The point defect Sb$_\text{Ga}$ in α-GaN (charge +1, spin 1/2, about C3v symmetry, nucleus: Ga with 4 N at 1.93 to 1.96 Å, 1.96 Å from the atom with the most spin, mean of 3 alike) was studied in HSE (remark: the isotropic part lacks core polarization), where its ⁶⁹Ga isotropic hyperfine coupling equals -14.3 MHz and its b(⁶⁹Ga) (axial hf term, A∥ = a + 2b) equals 1.22 MHz.
Within HSE, V$_\text{As}$-H$_\text{i}$ in zinc-blende AsGa (space group F$\bar{4}$3m, cubic) (charge -1, spin 1/2, about C1 symmetry, nucleus: Ga with 3 As at 2.49 to 2.67 Å, 1 Ga at 2.73 Å and 1 H at 2.77 Å, 3.62 Å from the atom with the most spin) (remark: this charge is never the stable one; rough, as it's sensitive to the k-mesh; the isotropic part lacks core polarization) is found to have a ⁶⁹Ga isotropic hyperfine coupling of 294 MHz and a b(⁶⁹Ga) (axial hf term, A∥ = a + 2b) of 5.82 MHz.
A vacancy of In in InGaZnO4 (space group P2/m) (Ga and Zn ordered in rows, charge -2, spin 1/2, on the In site with 6 O at a mean 2.19 Å, about Cs symmetry, nucleus: Ga with 5 O at 1.86 to 2.21 Å, 4.62 Å from the atom with the most spin, mean of 2 alike) was studied in HSE (remark: the isotropic part lacks core polarization), where its ⁶⁹Ga isotropic hyperfine coupling equals -2.78 MHz and its b(⁶⁹Ga) (axial hf term, A∥ = a + 2b) equals 0.25 MHz.
Within r²SCAN on HSE06 geometries, the point defect As$_\text{O}$ in β-Ga$_{2}$O$_{3}$ (charge +2, spin 1/2, on the O site with 3 Ga at a mean 1.91 Å, about C1 symmetry, nucleus: Ga with 3 O at 1.80 to 1.84 Å and 1 As at 2.31 Å, 2.31 Å from the atom with the most spin) (remark: this charge is never the stable one; the isotropic part lacks core polarization; in a test radical the isotropic part was over 25% off the all-electron value) is found to have a ⁶⁹Ga isotropic hyperfine coupling of -53.1 MHz and a b(⁶⁹Ga) (axial hf term, A∥ = a + 2b) of 1.72 MHz.
Within HSE, the point defect O$_\text{P}$ in cubic GaP (charge 0, spin 1/2, about C3v symmetry, nucleus: Ga with 1 O at 2.00 Å and 3 P at 2.36 to 2.40 Å, 3.74 Å from the atom with the most spin, mean of 3 alike) (remark: the isotropic part lacks core polarization) is found to have a ⁶⁹Ga isotropic hyperfine coupling of 52.9 MHz and a b(⁶⁹Ga) (axial hf term, A∥ = a + 2b) of 5.70 MHz.